Calculated properties

Task: estimate the PET-OMAD-S (machine-learned potential) result for NbZr2Hf2N5 (#139).
Answer: volume 11.4 Å³/atom

Q: What does DFT (PBEsol) give for AlScBiLaO6 (#84)?
A: The hole mass (harmonic mean over directions) is 0.636 m_e and the energy relative to the I-4 order is 0.728 meV/atom.

Task: estimate the DFT (PBEsol) result for aluminum antimonide (AlSb) (#166).
Answer: density of states within about 0.2 eV of the Fermi level 0.527 states/eV per atom and mean Fermi velocity 13.40 10⁵ m/s

Task: estimate the HSEsol result for Ca3Zn6As3BiP2 (P31m).
Answer: calculated smallest direct gap 1.048 eV